First-principles data

crystal, symmetry, system, theory, result
monoclinic WMo3SeTe7, Pm, "2D sheet, N = 2 layers", PBE+D3(BJ), density of states within about 0.2 eV of the Fermi level 0.300 states/eV per atom
orthorhombic TiWO5, Pmn21, "(1 0 0) surface plane, slab thickness = 5.7 Å", WC, electron affinity 5.47 eV